Simulation summary

crystal; system; theory; remark; quadrupole coupling C_Q of ⁷¹Ga [MHz]; field-gradient asymmetry η
amorphous ternary oxide containing indium and gallium in a mole ratio of 1 to 2; Ga atom (bonded to 6 O at 1.88 to 2.20 Å), defect-free, quenched sample 7; DFT-r2SCAN; "such values missed their lab check; a learned potential made the glass"; 14.8; 0.62